First-principles data

Task: estimate the r2SCAN result for monoclinic Lu3Sc3Ru2 (C2).
Answer: average volume per atom 22.3 A^3/atom